DFT results

| compound | symmetry | system | theory | result | measured |
|---|---|---|---|---|---|
| PbZr₄C₃ | R3̄m | - | r2SCAN | net spin moment 0.00 μB/atom | - |
| tetragonal double perovskite barium holmium tantalate | - | gap: HSE06, wavelength: 589, thickness: 500 | r2SCAN with independent particles and HSE06's gap, where absorption reaches 1 per μm | absorption onset (α = 1 μm⁻¹) 5.23 eV | - |
| Sr₂Li₂Ge₃ | Cmcm | - | PBEsol | enthalpy of formation -0.53 eV/atom | - |
| HfSeS | P3m1 | - | r2SCAN+rVV10 | aa component of the lattice thermal conductivity tensor at 300 K (BTE with r2SCAN force constants) 14.42 W/(m·K); lattice contribution to the thermal conductivity along b at 300 K (Boltzmann transport, r2SCAN meta-GGA) 14.42 W/(m·K); c-axis lattice thermal conductivity at 300 K from the Boltzmann transport equation with r2SCAN 2.36 W/(m·K); mean free path above which phonons carry half of the heat at 300 K (Boltzmann transport, r²SCAN) 71.3 nm; isotopically pure average lattice thermal conductivity at 300 K (r2SCAN, BTE) 10.48 W/(m·K); four-phonon contribution to the total scattering rate of heat-carrying phonons at 300 K (BTE, r2SCAN) 7.0 % | - |
| Mg3ZnS4 | Pmn21 | - | r2SCAN | ε∞ (r2SCAN) 4.11 | - |
| thallium indium disulfide-III | P6₃/mmc | - | r2SCAN+rVV10 | enthalpy of formation -0.71 eV/atom | - |
| V3GaC | Cmcm | - | r2SCAN | incompressibility 195 GPa | - |
| CuAu-I ordered InGaAs2 | P-4m2 | - | G0W0@r2SCAN (with r2SCAN's spin-orbit coupling added) | smallest direct bandgap in single-shot GW (G₀W₀) with spin–orbit effects 0.54 eV; smallest vertical gap minus band gap by single-shot GW including spin-orbit effects 0.00 eV | - |
| scheelite-type BaMoO4 | I41/a | - | r2SCANh, of the electrons alone, at long wavelengths | optical birefringence 0.006; refractive index 1.807 | - |
| stannite-type CdCu₂SiTe₄ | - | - | DD-RSH-CAM with spin-orbit coupling | theoretical electronic band gap 1.26 eV | - |
| ZnSn(BO3)2 | R-3 | - | HSE06 | theoretical smallest direct gap 5.58 eV; mass density 5.18 g/cm3; E_hull (compound itself excluded from the hull) 32 meV per atom | - |
| ordered Ta₀.₂₅Nb₀.₇₅Te₂ | P6̄m2 | - | vdW-DF3-opt2 | mass density 7.82 g/cm3; E_hull (compound itself excluded from the hull) 28 meV per atom; density of states at the Fermi level 0.95 per eV per atom | - |
| Pt6AuSb | Fm-3m | - | rev-vdW-DF2 | enthalpy of formation -0.07 eV/atom | - |
| sodium trivanadate | P2₁/m | - | Boltzmann equation in r2SCAN+rVV10 | wave-like tunneling fraction of the lattice thermal conductivity at 300 K from the Boltzmann transport equation with r2SCAN 18.72 %; highest-to-lowest directional ratio of lattice thermal conductivity κl at 300 K obtained by solving the BTE with r2SCAN force constants 4.36; worst-direction phonon thermal conductivity kph at 300 K (Boltzmann transport, r2SCAN) 1.43 W/(m·K); mean relative phonon linewidth at 300 K (BTE, r2SCAN) 3.33 %; average lattice thermal conductivity at 300 K (r2SCAN+rVV10) 3.22 W/(m·K) | - |
| AcHgTl | P63mc | - | r2SCAN+rVV10 | enthalpy of formation -0.57 eV/atom | - |
| Zr₂Y₂N₃ | R3̄m | - | r2SCAN | incompressibility 144 GPa | - |
| Al₂MgLi₆ | R3̄m | - | r2SCAN | mass density 1.28 g/cm3; E_hull (compound itself excluded from the hull) 15 meV per atom; cohesive energy Ec 2.15 eV/atom; density of states at the Fermi level 0.29 per eV per atom | - |
| Ca3Au2Bi2 | Immm | - | r2SCAN+rVV10 | incompressibility 49 GPa | - |
| Ga₃IrY₃ | Cmcm | - | r2SCAN | average volume per atom 21.3 Å^3/atom | - |
| ThCr2Si2-type Co₂LaP₂(001) surface | - | - | r2SCAN | vacuum work function 1.77 eV | - |
| antimony(III) telluride | R3̄m | - | Boltzmann equation in r2SCAN+rVV10 | wave-like tunneling fraction of the lattice thermal conductivity at 300 K from the Boltzmann transport equation with r2SCAN 9.67 %; highest-to-lowest directional ratio of lattice thermal conductivity κl at 300 K obtained by solving the BTE with r2SCAN force constants 2.84; lattice thermal conductivity along the least conductive direction at 300 K (dispersion-corrected r2SCAN) 0.722 W/(m·K); average frequency-normalised phonon broadening at 300 K from r2SCAN including dispersion interactions 3.2 %; r2SCAN BTE lattice thermal conductivity at 300 K, averaged over x, y and z 1.61 W/(m·K) | thermal conductivity = 0.024 W/(cm K) (298 K, lattice part) |
| BaAg2SiTe4 | I222 | - | r2SCAN+rVV10 | incompressibility 32 GPa | - |
| Fe₄MnGe₃ | Pm | - | r2SCAN+DMFT at 600 K with a fixed double counting | T_vis of a 10 nm metal film from DMFT 28 %; theoretical paramagnetic-state gap in the dynamical mean-field theory calculation of optical properties 0.0 eV; DMFT optical conductivity integrated up to 0.5 eV, normalized to the band-structure value 92 %; α(5000 nm) from DMFT 21.3 per μm; R(5000 nm) from DMFT 79 %; DMFT solar absorptance of a flat surface 47.7 % | - |
| Ho6ErS8 | Fm-3m | - | PBEsol | incompressibility 93 GPa | - |